Simulation summary

Crystal, System, Functional, Remark, Distance of the molecule's sulfur atom from the attacked silicon atom [Å]
amorphous SiN:H network in which H makes up 20% of the atoms (Si44N62H26 cell), "reaction Si-H + H2S → Si-SH + H2 of one molecule with one Si-H bond, at one 1.47 Å bond picked for a low transition state, with the attacked Si bonded to 1 H and 3 N, and the leaving H to 1 Si, in the product", r²SCAN+rVV10, the glass is a bond-switching model, 2.13